Simulation summary

| compound | case | method | remark | ΔE_a,app (covered − clean), with gas-phase reference states [eV] |
|---|---|---|---|---|
| surface reaction CH3CH(CH3)OH(ads) → CH3CH(CH3)O(ads) + H(ads) on Cp-covered Ir(111) (1.9 Cp nm⁻²) | 1.61 nm² cell | optB88-vdW//rev-vdW-DF2 | the same calculation in rev-vdW-DF2 missed its lab check on clean surfaces' barriers; the layer has a lower arrangement that the search missed; it binds differently on the clean surface; the clean surface's cell may differ in width | 0.00 |